First-principles data

Within OFR2, cubic AlVO4 [F-43m] is found to have a computed band gap of 3.43 eV.